Calculated properties

TlGaSeTe (space group P-3m1) | DFT-LDA (remark: doubtful: it includes the strain energy of another functional's geometry) | formation energy -0.20 eV per atom
AlGaP2 (space group Pmmn) | RPBE | density of states within about 0.2 eV of the Fermi level 0.440 states/eV per atom